First-principles data

Compound	Case	Method	Remark	Result
gaseous TeH(NHMe)	name: hydrido(methylamido)tellurium	binary-encounter-Bethe (BEB) theory on Hartree-Fock orbitals with an ωB97M-V threshold	not checked against measurements	σ_ion (total, electron impact, 70 eV) 10.6 Å²; σ_ion (total, electron impact, 100 eV) 9.96 Å²; σ_ion (total, electron impact, 200 eV) 7.57 Å²; σ_ion (total, electron impact, 500 eV) 4.31 Å²; σ_ion (total, electron impact, 1000 eV) 2.58 Å²
perovskite SrTiO3 with 1 Zr for Ti in 4 formula units	(111) film at +2% biaxial strain, space group P1, pseudocubic axes a ≤ b ≤ c	PBEsol	the same calculation in r2SCAN+rVV10 missed its lab check; for one orientation of the dopants; the cell is polar, so this may be a frozen ferroelectric's response; r2SCAN+rVV10 missed a lab check of how strain shifts anatase's soft mode; omits the quantum motion that keeps real SrTiO3 non-polar	a-axis soft-mode frequency 36 1/cm; soft phonon frequency for polarization along b 118 1/cm; soft-mode frequency along the c axis 122 1/cm; relative contribution of the soft mode to the lattice dielectric constant along a 0.34; soft-mode fraction of the ionic dielectric constant along b 0.12; fractional soft-mode contribution to ε_ion along c 0.12